* orthorhombic La-Ni-Au compound La₂Ni₂Au in Cmmm, orthorhombic: DFT-r2SCAN lattice constant a 3.970 Å, lattice constant b 13.93 Å, lattice constant c 3.875 Å
* tetragonal Y-Sc-Zn compound YScZn₆ in P4/mmm, tetragonal, Au_Zn defect (next to 2 Sc, 2 Y and 10 Zn), 1/24 substitution: DFT-PBEsol density of states within about 0.4 eV of the Fermi level 0.281 states/eV per atom
* Nb6VAl in Pm-3, Mo substituting for V, 1 in 4: DFT-r2SCAN lattice constant a 5.175 Å, mean distance from the doped site to its 12 nearest neighbours 2.897 Å, change in volume per atom 0.339 %
* orthorhombic AgSbSe(010) surface in Pnma, orthorhombic, 8.6-Å-thick slab: MS-B86bl (remark: doubtful: it includes the strain energy of another functional's geometry) surface energy 0.2 J/m²
* trigonal W₄Se₃Te₅ in P3m1, trigonal, As_Te defect (site 3 of 5), 1/15 substitution: vdW-DF-C09 (remark: doubtful) net spin moment of the cell 0.246 μB, largest spin moment on one atom 0.050 μB
* rhombohedral Ti-Ag-Al compound Ti₂AgAl₃ in R3̄m, rhombohedral: PBEsol+DMFT largest lasting moment of a d shell in the paramagnet 0.412 μB, largest instantaneous moment of a d shell 1.698 μB
* orthorhombic In₆P₄SbAs in C222, orthorhombic: GFN1-xTB (tight binding) volume 28 Å³ per atom
* L10 AuCu in P4/mmm, tetragonal, Y_Au defect, 1/16 substitution: DFT-PBEsol lattice constant a 2.896 Å, lattice constant c 3.453 Å, mean distance from the doped site to its 12 nearest neighbours 2.828 Å, change in volume per atom 1.944 %